Calculated properties

According to r²SCAN molecular dynamics, the recoil ejection of Si(OH) from the surface of Si0.5Ge0.5(100):OH,H with OH at the Si and H at the Ge of each dimer, alternating sides of the row (single 7.605 eV recoil event, entire Si(OH) fragment knocked perpendicularly away from the surface, initially held by 3 Si–Ge bonds with its Si atom 2.10 Å lower than the highest atom, lateral cell area 1.22 nm², 0 K) has a pull-back force on Si(OH) at 105.96 fs of 0.58 eV/Å and a pull-back force on Si(OH) at 131.4 fs of 0.32 eV/Å.